DFT results

B3PW91 run on trigonal Al₃PAsSb (space group P3m1), +0.8% isotropic strain within the (112̄0) plane finished: theoretical direct band gap = 1.677 eV
PBEsol run on rhombohedral ZnCd₂BeSe₄ (space group R3m) finished: theoretical direct band gap = 0.897 eV
r2SCAN run on tetragonal Al₂CuAgSe₄ (space group I4̄2m) finished: theoretical direct band gap = 1.102 eV
evGW0@r²SCAN run on orthorhombic SnRhAgS₄ (space group Imma) finished: theoretical direct band gap = 1.794 eV
HSE06 run on orthorhombic ZnBaTe₂O₇ (space group Ama2), at p = 7.5 GPa finished: theoretical direct band gap = 3.836 eV
WC run on rhombohedral TiMgO₃ (space group R32) finished: theoretical direct band gap = 2.223 eV; vs observed: TiMgO3 (geikielite, R-3): band gap = 3.7 eV
r²SCAN+rVV10 run on InGaBP3 (space group P63mc) finished: theoretical direct band gap = 0.166 eV
r2SCAN run on cubic GaLiCs₂Cl₆ (space group Fm3̄m), at p = 1 GPa finished: theoretical direct band gap = 3.196 eV
GW (G0W0@PBE) run on ZrTiSi2O8 (space group Immm), on the lattice of ZrTiGe2O8 finished: theoretical direct band gap = 2.873 eV
HSE06 run on rhombohedral ZrSrN₂ (space group R3̄m), +2.4% isotropic strain within the (0001) plane finished: theoretical direct band gap = 1.723 eV, strain energy = 19.29 meV atom⁻¹, average in-plane stress (tensile positive) = 8.678 GPa
HSE06 run on trigonal HgCdSe₂ (space group P3m1) finished: theoretical direct band gap = 0.552 eV
r2SCAN run on orthorhombic Rb₃KCl₄F₄ (space group Amm2), +3.6% shear deformation between [001] and [100] finished: theoretical direct band gap = 3.381 eV
HSE06+D3(BJ) run on monoclinic GaCuSe₂ (space group Pm), at p = 0.5 GPa (remark: doubtful) finished: theoretical direct band gap = 0.892 eV; vs observed: GaCuSe2 (chalcopyrite, I-42d) at ambient pressure: band gap = 1.68 eV (300 K)
HISS run on orthorhombic PtSrO₃ (space group Imma), -2% isotropic strain within the (100) plane finished: theoretical direct band gap = 2.103 eV, strain energy = 12.49 meV atom⁻¹, average in-plane stress (tensile positive) = -8.504 GPa
HSE06+D3(BJ) run on 1T-TiS₂, uniaxial strain ∥ [112̄0]: +2% finished: theoretical direct band gap = 0.929 eV, strain energy = 3.553 meV atom⁻¹, axial stress under uniaxial loading (tensile positive) = 3.128 GPa
M06 run on orthorhombic InPS₃ (space group Immm) (remark: doubtful: the run may have ended in a false, metastable or unconverged electronic or spin state) finished: theoretical direct band gap = 3.454 eV
r²SCAN0+SOC run on cubic VGaBa₂O₆ (space group Fm3̄m) finished: theoretical direct band gap = 3.875 eV
r2SCAN run on ilmenite-type SnCaO₃, +2% biaxial strain parallel to (0001), zero out-of-plane strain finished: theoretical direct band gap = 3.660 eV
BEEF-vdW run on K2AlInTe4 (space group I-42m) finished: theoretical direct band gap = 1.401 eV
GW (G0W0@PBEsol) run on trigonal W₂Se₃Te (space group P3m1), -1.5% isotropic strain within the (0001) plane finished: theoretical direct band gap = 1.731 eV
HSE06 run on rhombohedral Ga₅In₃P₂As₆ (space group R3m), +1.6% isotropic strain within the (0001) plane finished: theoretical direct band gap = 0.580 eV, strain energy = 5.624 meV atom⁻¹, average in-plane stress (tensile positive) = 2.256 GPa
evGW0@r²SCAN run on hexagonal AgScO₂ (space group P6₃/mmc), at p = 4 GPa finished: theoretical direct band gap = 4.370 eV
r²SCAN0 run on tetrarooseveltite (BiAsO₄), -1.5% biaxial strain parallel to (110), zero out-of-plane strain finished: theoretical direct band gap = 5.678 eV
HSE06 run on trigonal MgCd₃Se₂Te₂ (space group P3m1) finished: theoretical direct band gap = 1.361 eV